oxidative attack of H2O2 on the Ge–Ge bond of the SiGe model cluster GeH(GeH3)(SiH3)-GeH3 in aqueous solution, single-step oxidation in 1 M etchant, 3 extra water molecules treated explicitly by ωB97M-V/SMD//B3LYP-D4 (remark: this method missed its lab check; the change with temperature is unreliable; ωB97M-V's barriers for Ge and SiGe are far above those from measured etch rates) => log10 of the Eyring rate per bond in s⁻¹ (80 °C, 1 mol/L of etchant) -14.2
insertion channel of the gas-phase SiCl2 + SiH(CH3)3 reaction leading to CH3SiH(CH3)SiCl2CH3 by PW6B95-D3(BJ)//ωB97X-D3(BJ) => reaction enthalpy at 298 K -151.8 kJ/mol